Calculated properties

According to rev-vdW-DF2, the band of the antisymmetric N-H stretch of NH2 bonded to Hf (2 modes per cell) at the reacting site after the step N-H* + N-Hf(NH2)3* → (N)2Hf(NH2)2* + NH3 (earlier: HfCl4 binds at N-H and loses Cl as HCl, then NH3 replaces the grafted group's Cl with NH2, releasing HCl (three times)) on AlN(10-10) with NH2 and H coadsorbed one per site on all first-layer Al and N atoms respectively (lateral cell size 0.9 nm²) (remark: the product may have lower forms) has an intensity-weighted mean harmonic frequency of 3462 1/cm.
At the rev-vdW-DF2 level, the reaction MoP(PF3)3* → Mo(PF3)3* + P* on Mo/N-terminated β-Mo2N(001) (remark: this method puts whole depositions too far uphill) shows a reaction energy at infinite separation of the adsorbed species of 0.12 eV.
According to r2SCAN+rVV10, a 3-atom antimony cluster adsorbed on the hydrogen-passivated 4H-SiC(0001) surface (one H per outermost Si) (prior to any reaction with the substrate) (remark: this method missed its lab check) has an E(heaped or upright) − E(flat-lying) of 0.05 eV.
According to r2SCAN+rVV10, an F atom (bonded to Al of the surface; one of 2 alike) of reacted hexafluorobutadiene (split into 2 × F (on Al) and C4F4 (on Al)) on adsorbate-free Al (111) facet (adsorbed at an areal density of 0.91/nm²) (remark: other products may be lower) has a r(F_ads–Al_surf) of 1.67 Å and a z − z(top heavy atom of the adsorbate-free surface) of 2.1 Å.
According to HSE06 on r2SCAN geometries, an O atom (bonded to 2 In and 2 Zn at 1.93 to 2.29 Å) (the higher in coupling of 2 such) in non-crystalline In–Ga–Zn oxide with [In]:[Ga]:[Zn] = 3:2:1 (defect-free, melt-quenched sample 7) (remark: such values missed their lab check; a learned potential made the glass) has a ¹⁷O quadrupolar coupling constant C_Q of 2.41 MHz.
According to DFT-r2SCAN, Al_Si in NiSi2 in No. 225 (chemical potentials bounded by the elemental phases or spontaneous vacancy formation, competing compounds not considered) (remark: not checked against measurements) has a solution energy of Al under Ni-rich conditions, relative to bulk Al of -1.10 eV and a solution energy of Al under Si-rich conditions, relative to bulk Al of -0.93 eV.
According to DD-RSH-CAM, Na on Al's site in Ga3AlP4 in P-43m (an ordered alloy) has an acceptor ionization energy (0/−1) of 0.57 eV, a (0/−1) acceptor level below the conduction band of 1.80 eV, a (−1/−2) double acceptor level above the valence band of 0.91 eV and a (−1/−2) double acceptor level below the conduction band of 1.47 eV.
According to DFT-PBEsol, the band of the symmetric Al-O stretch of OH bonded to two Al (one mode per cell) on amorphous Al2O3 surface model (OH coverage = 7.2 nm⁻²) (lateral cell size 1.1 nm²) (remark: such values missed their lab check in r2SCAN+rVV10; one small patch, and a learned potential made the glass; less sure, as it couples to atoms that were held) has a harm. freq. of 620 1/cm.
At the LAK on r2SCAN geometries level, an O atom (bonded to 1 In and 3 Zn; to 1 In and 2 Zn without the defect; 3.98 Å from the defect) at interstitial H (charge -1; as a hydroxyl; nearest metals Zn at 2.3 Å, Zn at 2.4 Å, Zn at 2.5 Å, Zn at 2.5 Å and Zn at 2.5 Å) in amorphous In-Zn-O with In:Zn = 1:3 (remark: such values missed their lab check; a learned potential made the glass; it may ionize in a larger cell; metals trap two of the electrons, and in HSE06 such forms are almost never as stable as charge +1; the sign means little, as η is near 1) shows a ¹⁷O quadrupolar coupling constant C_Q of 1.97 MHz.
According to PBEsol ΔSCF on r2SCAN+rVV10 geometries, a surface Ti atom (bonded to 9 Ti, and to O, F and C of the adsorbate; level with the adsorbate-free surface's top heavy atom) beside reacted hexafluoroacetylacetone (enol) (split into C5HF4O2 (on Ti), 2 × F (on Ti) and H (on Ti)) on adsorbate-free Ti (0001) facet (adsorbed at an areal density of 0.84/nm²) (remark: its lab check passed, but had no case like this; other products may be lower) has a BE(Ti 2p3/2) relative to the Fermi edge with single-line experimental calibration of 454.03 eV and a Ti 2p3/2 core-level shift with respect to the substrate line of 0.30 eV.
At the ωB97M-V//PBE0-D3(BJ) level, the gas-phase reaction RuH2(PF3)4 → RuH2(PF3)3 + PF3 (remark: this method missed its lab check) shows a ΔG_r at 700 K and 1 bar of 51 kJ/mol.
According to HISS, a nearest-neighbor V_O–Hf_Ga pair in monoclinic Ga2O3 (CN(Ga site) = 6 O at 2.00 Å on average, CN(O site) = 3 Ga at 1.87 Å on average, total moment 1 μ_B in the +2 charge state and 0 μ_B in the +1 charge state, using the metastable structure of the +2 charge state) (remark: one charge is never the lowest (negative U); the pair isn't bound at some charges) has a mass-weighted displacement ΔQ between charge states +2 and +1 of 4.03 amu^½ Å and a maximum ionic displacement between the +2 and +1 charge states of 0.29 Å.